Calculations on the (10-1) surface of Sr2VO(PO4)2 [Cc] (ending in 2 O over O, from the bulk band edges) with r²SCAN+U yield an ionization energy of 5.93 eV. With r²SCAN+U, we obtain for a (101̄2)-oriented surface of SrZnNiF₆ [P3̄1c] (2 F termination above 2 F and ZnNi, from the bulk band edges) an ionization energy of 7.82 eV. Calculations on a (011)-oriented surface of Th(C₂O₄)₂·2H₂O [C2/c] (4 O termination above O, from the bulk band edges) with HSE06 yield an ionization energy of 8.48 eV. With r²SCAN+U, we obtain for a (112̄0)-oriented surface of InAlVF₆ [P312] (F termination above F and F, from the bulk band edges) an ionization energy of 4.67 eV. Calculations on a (101̄4)-oriented surface of ecandrewsite (zinc metatitanate) (O termination above 2 O, from the bulk band edges) with r2SCAN yield an ionization energy of 7.55 eV. Calculations on a (010)-oriented surface of K₂CoCl₄ (potassium tetrachlorocobaltate) [P2₁/c] (Cl termination above KCl, from the bulk band edges) with HSE06 yield an ionization energy of 7.58 eV. With HSE06, we obtain for a (010)-oriented surface of AgRhF₆ [P1̄] (F termination above 2 F, from the bulk band edges) an ionization energy of 9.35 eV. With HSE06, we obtain for a (101̄)-oriented surface of Li₃Ba₂NbN₄ [C2/c] (Ba termination above N, from the bulk band edges) an ionization energy of 2.32 eV. With HSE06, we obtain for a (111̄)-oriented surface of Be₂Ge₂AsP₃ [C2] (P termination above BeGe, from the bulk band edges) an ionization energy of 5.71 eV. With r²SCAN+rVV10, we obtain for a (011)-oriented surface of V₂P₄S₁₃ [P1̄] (2 S termination above 2 S and S, from the bulk band edges) an ionization energy of 5.97 eV. Calculations on a (110)-oriented surface of C₁₆H₁₄N₂O₄Pb [C2/c] (a half layer of H termination above H, from the bulk band edges) with r²SCAN+rVV10 yield an ionization energy of 5.03 eV. With HSE06, we obtain for a (101)-oriented surface of sellaite (magnesium fluoride) (F termination above Mg, from the bulk band edges) an ionization energy of 10.54 eV.